Calculations on a Si atom (bonded to 1 S at 2.13 Å and 3 Si at 2.31 to 2.34 Å; bonded to the added S; 1.3 Å into the Si from the interface) at a Si dangling bond (backed by three Si, a model of the Pb1 centre) with added SH (charge 0; 0.4 Å into the Si from the interface) in a stack of Si4O5N2 layer on the (001) surface of silicon with HSE06 ΔSCF (remark: atoms' shifts narrowly missed their lab check; one small model of the interface; the frozen core made Si's shifts 12% too large in test molecules) yield a core-level Si 2p binding-energy shift (relative to the mean line inside the Si without the defect) of 0.22 eV.
Calculations on a Si atom (bonded to 2 Si at 2.36 Å and 1 Ge at 2.48 Å; 2.1 Å from the defect's centre; 6.0 Å into the Si0.5Ge0.5 from the interface) at a Ge vacancy (charge -2; 4.9 Å into the Si0.5Ge0.5 from the interface) in a stack of pseudomorphic Si0.5Ge0.5/Si(001) with r2SCAN ΔSCF on HSE06 geometries (remark: atoms' shifts narrowly missed their lab check; one small model of the interface; the frozen core made Si's shifts 12% too large in test molecules) yield a core-level Si 2p binding-energy shift (relative to the same atom without the defect) of -0.82 eV.
With PBEsol ΔSCF on r2SCAN geometries, we obtain for Mg on Si's site next to interstitial C in 4H-SiC (P63mc) (4H polytype, charge -2, on the Si site with 4 C at 1.88 to 1.89 Å and the C site with 4 Si at 1.88 to 1.90 Å, atom: Si with 5 C at 1.85 to 1.94 Å, 1.9 Å from the defect) (remark: such values missed their lab check; the frozen core may make Si's shifts 10 to 20% too large) a core-level Si 2p binding-energy shift (relative to the same site in the perfect crystal) of -1.06 eV and a core-level Si 2p binding-energy shift (relative to the mean over Si's sites in the perfect crystal) of -1.04 eV.
Calculations on a Si atom (bonded to 3 O at 1.61 to 1.63 Å and 1 Si at 2.38 Å; 1.3 Å from the defect's centre; 2.3 Å into the amorphous SiO2 from the SiO2/HfO2 interface nearest the channel's upper face) at an O vacancy (charge 0; 2.1 Å into the amorphous SiO2 from the SiO2/HfO2 interface nearest the channel's upper face) in a stack of HfO2/SiO2 on Si(001) with r2SCAN ΔSCF on HSE06 geometries (remark: atoms' shifts narrowly missed their lab check; one small model of the interface; the frozen core made Si's shifts 12% too large in test molecules; includes this model's interface dipole) yield a core-level Si 2p binding-energy shift (relative to the mean line inside the Si without the defect) of 3.04 eV.
With r2SCAN ΔSCF on HSE06 geometries, we obtain for a Si atom (bonded to 2 O at 1.62 to 1.66 Å, 1 N at 1.73 Å and 1 Si at 2.59 Å; 1.3 Å from the defect's centre; 3.3 Å into the amorphous Si2N2O from the interface) at an O vacancy (charge 0; 2.8 Å into the amorphous Si2N2O from the interface) in a stack of Si2N2O layer on the (001) surface of silicon (remark: atoms' shifts narrowly missed their lab check; one small model of the interface; the frozen core made Si's shifts 12% too large in test molecules) a core-level Si 2p binding-energy shift (relative to the same atom without the defect) of -0.82 eV.
Calculations on a Si atom (bonded to 1 F at 1.60 Å, 1 O at 1.65 Å, 1 Si at 2.32 Å and 1 Ge at 2.33 Å; bonded to the added F; 0.8 Å into the Si0.5Ge0.5 from the Si0.5Ge0.5/SiO2 interface at the channel's upper face) at a Si dangling bond (backed by one Ge, one O and one Si) with added F (charge 0; 0.2 Å into the Si0.5Ge0.5 from the Si0.5Ge0.5/SiO2 interface at the channel's upper face) in a stack of HfO2/SiO2 on (001) Si0.5Ge0.5 coherently strained to silicon with PBEsol ΔSCF on HSE06 geometries (remark: atoms' shifts narrowly missed their lab check; one small model of the interface; the alloy is an ordered stand-in; the frozen core made Si's shifts 12% too large in test molecules) yield a core-level Si 2p binding-energy shift (relative to the mean line inside the Si0.5Ge0.5 without the defect) of 1.69 eV, an initial-state part of the Si 2p shift (relative to the mean line inside the Si0.5Ge0.5 without the defect) of 0.90 eV and a final-state (screening) part of the Si 2p shift (relative to the mean line inside the Si0.5Ge0.5 without the defect) of 0.79 eV.
Calculations on a Si atom (bonded to 3 O at 1.58 to 1.68 Å and 1 Si at 2.33 Å; 1.4 Å from the defect's centre; 1.6 Å into the amorphous SiO2 from the interface) at an O vacancy (charge 0; 2.0 Å into the amorphous SiO2 from the interface) in a stack of SiO2 on (11-20) 4H-SiC with r2SCAN ΔSCF on HSE06 geometries (remark: atoms' shifts narrowly missed their lab check; one small model of the interface; the frozen core made Si's shifts 12% too large in test molecules) yield a core-level Si 2p binding-energy shift (relative to the same atom without the defect) of -0.87 eV.
Calculations on Nb on Si's site in zinc-blende SiGe (F-43m) (an ordered alloy, charge +1, atom: Si with 4 Ge at 2.41 to 2.49 Å and 1 Nb at 3.17 Å, 3.2 Å from the defect) with r2SCAN ΔSCF (remark: such values missed their lab check; one k-point can split like atoms by about 0.3 eV; the frozen core may make Si's shifts 10 to 20% too large) yield a core-level Si 2p binding-energy shift (relative to the perfect crystal) of 0.33 eV, an initial-state part of the Si 2p shift (relative to the perfect crystal) of 0.41 eV and a final-state (screening) part of the Si 2p shift (relative to the perfect crystal) of -0.08 eV.
With PBEsol ΔSCF on r2SCAN geometries, we obtain for the Si-Si pair (Si_La–Si_La) in A-type lanthana (charge 0, atom: Si with 4 O at 1.64 to 1.67 Å, part of the defect) (remark: such values missed their lab check; the frozen core may make Si's shifts 10 to 20% too large) a core-level Si 2p binding-energy shift (relative to Si on La's site at charge +1) of -0.36 eV.
Calculations on a Si atom (bonded to 2 O at 1.62 to 1.66 Å and 2 Si at 2.34 Å; bonded to the added O; 1.3 Å into the Si from the interface) at a regular Si-Si bond with added O (charge 0; 1.1 Å into the Si from the interface) in a stack of N-incorporated SiO2 on Si(001) with PBEsol ΔSCF on HSE06 geometries (remark: atoms' shifts narrowly missed their lab check; one small model of the interface; the frozen core made Si's shifts 12% too large in test molecules) yield a core-level Si 2p binding-energy shift (relative to the mean line inside the Si without the defect) of 1.57 eV, an initial-state part of the Si 2p shift (relative to the mean line inside the Si without the defect) of 0.91 eV and a final-state (screening) part of the Si 2p shift (relative to the mean line inside the Si without the defect) of 0.66 eV.
Calculations on a Si atom (bonded to 3 O at 1.66 to 1.70 Å and 1 Zr at 2.88 Å; 1.4 Å from the defect's centre; 0.9 Å into the amorphous SiO2 from the interface) at an O vacancy (charge 0; 0.3 Å into the amorphous Hf0.5Zr0.5O2 from the interface) in a stack of Hf0.5Zr0.5O2 on SiO2 (both amorphous) with HSE06 ΔSCF (remark: atoms' shifts narrowly missed their lab check; one small model of the interface; the frozen core made Si's shifts 12% too large in test molecules) yield a core-level Si 2p binding-energy shift (relative to the mean line inside the amorphous SiO2 without the defect) of -1.77 eV.
With HSE06 ΔSCF on r2SCAN geometries, we obtain for Rh in an interstitial position in beta-silicon nitride (P63/m) (charge -3, atom: Si with 4 N at 1.82 to 1.93 Å and 1 Rh at 2.38 Å, 2.4 Å from the defect) (remark: such values missed their lab check; metastable, as the same atoms form a lower defect; the frozen core may make Si's shifts 10 to 20% too large) a core-level Si 2p binding-energy shift (relative to the perfect crystal) of -2.39 eV.
With PBEsol ΔSCF on HSE06 geometries, we obtain for a Si atom (bonded to 3 N at 1.73 to 1.77 Å and 1 Si at 2.63 Å; 1.3 Å from the defect's centre; 3.3 Å into the amorphous Si3N4 from the interface at the N face (000-1) of GaN) at an N vacancy (charge -1; 4.0 Å into the amorphous Si3N4 from the interface at the N face (000-1) of GaN) in a stack of Si3N4 on the polar planes of GaN (remark: atoms' shifts narrowly missed their lab check; one small model of the interface; a bond of the stack has broken; the frozen core made Si's shifts 12% too large in test molecules) a core-level Si 2p binding-energy shift (relative to the same atom without the defect) of -0.54 eV, an initial-state part of the Si 2p shift (relative to the same atom without the defect) of -0.06 eV and a final-state (screening) part of the Si 2p shift (relative to the same atom without the defect) of -0.48 eV.
With HSE06 ΔSCF, we obtain for a Si atom (bonded to 3 O at 1.64 Å and 1 Si at 2.50 Å; 1.3 Å from the defect's centre; 1.9 Å into the amorphous SiO2 from the interface) at an O vacancy (charge 0; 2.9 Å into the amorphous SiO2 from the interface) in a stack of amorphous Al2O3 on amorphous SiO2 (remark: atoms' shifts narrowly missed their lab check; one small model of the interface; the frozen core made Si's shifts 12% too large in test molecules) a core-level Si 2p binding-energy shift (relative to the same atom without the defect) of -0.30 eV.
With PBEsol ΔSCF on r2SCAN geometries, we obtain for the Ge-Si pair (Ge_Zr–Si_Zr) in baddeleyite (zirconium dioxide) (charge 0, atom: Si with 4 O at 1.65 to 1.71 Å, part of the defect) (remark: such values missed their lab check; the frozen core may make Si's shifts 10 to 20% too large) a core-level Si 2p binding-energy shift (relative to Si on Zr's site at charge 0) of -0.17 eV.
Calculations on a Si atom (bonded to 3 Si at 2.37 to 2.43 Å; 3.6 Å from the defect's centre; 9.3 Å into the Si from the other interface) at a Si vacancy (charge -2; 9.3 Å into the Si from the interface) in a stack of Si3N4 layer on the (001) surface of silicon with PBEsol ΔSCF on HSE06 geometries (remark: atoms' shifts narrowly missed their lab check; one small model of the interface; the frozen core made Si's shifts 12% too large in test molecules; not converged with the cell's size) yield a core-level Si 2p binding-energy shift (relative to the same atom without the defect) of -0.93 eV and an initial-state part of the Si 2p shift (relative to the same atom without the defect) of -0.72 eV.
With r2SCAN ΔSCF on HSE06 geometries, we obtain for a Si atom (bonded to 1 H at 1.51 Å, 1 O at 1.65 Å and 2 Si at 2.39 to 2.42 Å; bonded to the added H; 0.1 Å into the Si from the interface) at an O vacancy with added 2 H (charge 0; at the interface) in a stack of HfO2 layer on the (001) surface of silicon (remark: atoms' shifts narrowly missed their lab check; one small model of the interface; the frozen core made Si's shifts 12% too large in test molecules) a core-level Si 2p binding-energy shift (relative to the mean line inside the Si without the defect) of 1.23 eV.
With r2SCAN ΔSCF on HSE06 geometries, we obtain for a Si atom (bonded to 2 Si at 2.35 Å and 1 Ge at 2.55 Å; 2.0 Å from the defect's centre; 7.9 Å into the Si0.75Ge0.25 from the interface) at a Si vacancy (charge 0; 8.9 Å into the Si0.75Ge0.25 from the interface) in a stack of SiO2 on Si0.75Ge0.25(001) biaxially strained to the Si lattice constant (remark: atoms' shifts narrowly missed their lab check; one small model of the interface; the alloy is an ordered stand-in; the frozen core made Si's shifts 12% too large in test molecules; not converged with the cell's size) a core-level Si 2p binding-energy shift (relative to the mean line inside the Si0.75Ge0.25 without the defect) of -0.12 eV.
Calculations on a Si atom (bonded to 3 O at 1.60 to 1.62 Å and 1 N at 1.69 Å; 4.2 Å from the defect's centre; 0.4 Å into the amorphous SiO2 from the interface) at interstitial O (charge 0; 0.5 Å into the amorphous Si3N4 from the interface) in a stack of SiO2 on Si3N4 with PBEsol ΔSCF on HSE06 geometries (remark: atoms' shifts narrowly missed their lab check; one small model of the interface; the frozen core made Si's shifts 12% too large in test molecules; includes this model's interface dipole) yield a core-level Si 2p binding-energy shift (relative to the mean line inside the amorphous Si3N4 without the defect) of 0.62 eV, an initial-state part of the Si 2p shift (relative to the mean line inside the amorphous Si3N4 without the defect) of -0.05 eV and a final-state (screening) part of the Si 2p shift (relative to the mean line inside the amorphous Si3N4 without the defect) of 0.67 eV.
Calculations on a Si atom (bonded to 1 O at 1.66 Å, 1 Ge at 2.32 Å and 2 Si at 2.32 to 2.61 Å; 1.4 Å from the defect's centre; 0.9 Å into the Si0.5Ge0.5 from the interface) at an O vacancy (charge 0; 0.4 Å into the Si0.5Ge0.5 from the interface) in a stack of SiO2 on Si0.5Ge0.5(001) biaxially strained to the Si lattice constant with HSE06 ΔSCF (remark: atoms' shifts narrowly missed their lab check; one small model of the interface; the alloy is an ordered stand-in; the frozen core made Si's shifts 12% too large in test molecules) yield a core-level Si 2p binding-energy shift (relative to the mean line inside the Si0.5Ge0.5 without the defect) of 0.89 eV.